Crystal  System  Method  Remark  Energy of sublimation in the static-lattice approximation [kJ/mol]  Latent heat of sublimation at 298 K [kJ/mol]
solid-to-gas transition of Pt2(CO)2Cl4  molecular crystal, space group P42/m, 2 formula units per primitive cell  r2SCAN+rVV10//rev-vdW-DF2  the same calculation in rev-vdW-DF2 missed its lab check on differences between like compounds  91.7  87.0